According to r2SCAN, ordered NaCaBr$_{1.5}$Cl$_{1.5}$ [No. 1] has a density ρ of 2.71 g/cm³, a signed distance to the hull of all other phases (positive above) of 16 meV/atom and an energy of cohesion of 3.71 eV atom⁻¹.
According to r2SCAN+rVV10, BaAu2Po2 [Imm2] has a volume per atom of 37.0 Å³ per atom.
At the r2SCAN level, K$_2$AgP [No. 63] shows a density ρ of 3.21 g/cm³, a signed distance to the hull of all other phases (positive above) of -42 meV/atom and an energy of cohesion of 2.44 eV atom⁻¹.
At the G0W0@r2SCAN level, LaCdAsO [No. 129] (start: r²SCAN) shows a lowest direct E$_g$^QP (G0W0 from r2SCAN) of 2.01 eV and a difference between the direct and fundamental band gaps (G0W0 from r2SCAN) of 0.00 eV.